crystal	space group	system	functional	remark	result	lab value
W2Co5Mo	Cmmm	-	PBEsol	doubtful: the cell and its end members may not have kept one structure	energy of mixing from WMo3 and WCo3 in the P2/m structure -3.382 meV/atom	-
Y2PCl3	P4/mmm	neutral Cl vacancy (4-fold site), 24-site supercell, all Δμ = 0 relative to the elemental phases	PBEsol	-	formation energy 4.82 eV	-
NiCuAl2	P4/mmm	-	LDA	-	density of states within about 0.4 eV of the Fermi level 0.241 states/eV per atom	-
RuNiGe2	P4/mmm	-	PET-OMat-S (machine-learned potential)	-	bulk modulus 164 GPa	-
titanium orthosilicate	Cmmm	(100) slab, t_film = 15.7 Å	HSEsol	-	computed smallest direct gap 2.406 eV	-
Li2Mg4CoAu	R-3m	(11-20) slab, t_film = 11.3 Å	PBEsol	-	work function 3.89 eV	-
fluorite-type cobalt disilicide	Fm-3m	-	PBEsol	-	lattice constant a 5.327 Å; density 5.058 g/cm³; mean distance to the nearest neighbour 2.307 Å; shortest distance between two atoms 2.307 Å	a = 5.356 Å (CaF2 structure, 298 K), density = 4.92 g/cm³ (CaF2 type)
InAlGa2O6	Cm	neutral Ga vacancy (site 2 of 2), 30-atom cell	PBEsol	-	net spin moment of the cell 3 μB; largest spin moment on one atom 0.546 μB	-
HgZn2Sn3P6	P-4m2	substitutional Nb impurity at the Sn site (site 2 of 2), 1 out of 6	PBEsol	doubtful: the moment doesn't fit the electron count, so bands are partly filled on this k-mesh	net spin moment of the cell 0.776 μB; largest spin moment on one atom 0.655 μB	-
rhombohedral antimony selenide	-	neutral Sb-on-Se antisite defect (6-fold site), 35-atom simulation cell, Se-rich chemical potentials	vdW-DF-cx	doubtful: it includes the strain energy of another functional's geometry	formation energy 2.10 eV	-
SiGe	Cm	neutral Ge vacancy (site 2 of 6), 36-atom cell, Ge-rich	PBE	doubtful: it includes the strain energy of another functional's geometry	formation energy 2.52 eV	-
In5P2AsSb2	Cm	-	r2SCAN+D3(BJ)-ATM	doubtful: it includes the strain energy of another functional's geometry	formation energy -0.27 eV per atom	-